| Compound | Space group | System | Theory | Remark | Result |
|---|---|---|---|---|---|
| tetragonal BeZnGe$_{2}$As$_{4}$ | #121 | (100) surface plane, film thickness 8.3 Å | r2SCAN | - | vacuum work function 4.67 eV |
| monoclinic Ba$_{2}$SrCaSe$_{3}$S | #6 | - | HSE06 | - | ΔH$_{f}$ -2.25 eV/atom |
| rhombohedral Ni$_{3}$Ge$_{2}$ | #166 | (0001) surface plane, film thickness 12.2 Å | HISS | - | calculated bandgap energy 0.00 eV |
| trigonal Ta$_{2}$NbB$_{6}$ | #162 | neutral Ta vacancy (VTa), 27 atoms per supercell, pure elements as reference | TPSS | doubtful: it includes the strain energy of another functional's geometry | E$_{form}$ 1.27 eV |
| monoclinic In$_{2}$Ga$_{4}$PAs$_{5}$ | #8 | neutral As vacancy (VAs) (site 5 of 5), 36 atoms per supercell, pure elements as reference | r2SCAN | - | E$_{form}$ 3.10 eV |
| tetragonal Y$_{4}$HfN$_{5}$ | #87 | - | r2SCAN | - | density of states N(E) averaged over approximately E$_{F}$ ± 0.4 eV 0.137 states/eV per atom |
| MgAu14Al | P4/mmm | neutral Au vacancy (site 5 of 5), 32-atom cell, from the pure elements | MACE-MPA-0 (machine-learned potential) | - | E$_{form}$ 0.45 eV |
| Mg5PbGe6O18 | P1 | middle pair | r2SCAN | doubtful: the reference from which the result counts may be unsound | E(pair) − E(isolated defects) -1.338 eV |
| NiAs-type PdTe | - | Pd-site Li (LiPd), 1/16 substitution | r2SCAN | - | lattice parameter a 4.186 Å; c-axis lattice parameter 5.738 Å; mean dopant-site bond length (CN = 8) 2.851 Å; lattice volume change on a per-atom basis 0.227 % |
| rhombohedral Ca$_{4}$HfNb$_{3}$N$_{8}$ | #166 | neutral H in an interstitial position (H$_{i}$), periodic cell with 32 atoms | v2-sregTM | - | density of states N(E) averaged over approximately E$_{F}$ ± 0.4 eV 0.271 states/eV per atom |
| monoclinic PtNi$_{3}$Si$_{4}$ | #11 | (010) surface plane, film thickness 5.1 Å | HSE06 | - | calculated bandgap energy 0.00 eV |
| tetragonal NdNiSb$_{2}$ | #129 | - | PBEsol | doubtful | density of states N(E) averaged over approximately E$_{F}$ ± 0.2 eV 2.540 states/eV per atom; spin polarization P close to the Fermi level 73.74 % |
| Pd3InAs | P1 | neutral Pd vacancy (site 6 of 6), 30-atom cell | PBEsol | - | density of states N(E) averaged over approximately E$_{F}$ ± 0.4 eV 0.414 states/eV per atom |
| rhombohedral Mg$_{2}$Zn$_{3}$SSe$_{4}$ | #160 | (11$\bar{2}$0) surface plane, film thickness 8.0 Å | r2SCAN | - | surface energy γ 0.44 J m-2 |
| monoclinic Sr$_{4}$O$_{3}$F$_{2}$ | #12 | - | r2SCAN | - | ΔH$_{f}$ -3.35 eV/atom |
| orthorhombic Ba$_{3}$SiO | #62 | (001) surface plane, film thickness 3.7 Å | SG4 | - | ionisation energy 2.02 eV |
| ζ-Nb$_{2}$O$_{5}$ | - | Nb-site Ni (NiNb), 1/8 substitution | HSE06 | - | lattice parameter a 12.61 Å; length of lattice vector b 4.862 Å; c-axis lattice parameter 5.497 Å; mean dopant-site bond length (CN = 6) 1.878 Å; lattice volume change on a per-atom basis -3.144 % |
| tetragonal Au$_{5}$AgZn$_{4}$ | #123 | Zn-site Sn (SnZn) (8-fold site), 1/16 substitution | PBEsol | doubtful | substitution energy 0.88 eV |
| rhombohedral KGdS$_{2}$ | #166 | S-site N (NS), 12.5% N-doped | PBEsol+U | - | total spin moment m$_{s}$ of the cell 27 μ_B; maximum atom-resolved spin moment 6.868 μ_B |
| tetragonal La$_{5}$Ag$_{4}$Cu | #123 | (110) surface plane, film thickness 10.4 Å | HISS | - | calculated bandgap energy 0.00 eV |
| tetragonal LaMnRuP$_{2}$ | #119 | - | PBEsol | - | density of states N(E) averaged over approximately E$_{F}$ ± 0.4 eV 0.645 states/eV per atom |
| hexagonal NbMoSi | #189 | (10$\bar{1}$0) surface plane, film thickness 6.0 Å | PBEsol | - | vacuum work function 4.47 eV |
| monoclinic Pb$_{7}$S$_{3}$Se$_{4}$ | #12 | (100) surface plane, film thickness 8.6 Å | TM | doubtful: it includes the strain energy of another functional's geometry | surface energy γ 0.50 J m-2 |
| cubic YbPb$_{3}$ | #221 | (111) surface plane, film thickness 5.6 Å | TM | doubtful | density of states N(E) averaged over approximately E$_{F}$ ± 0.2 eV 0.590 states/eV per atom |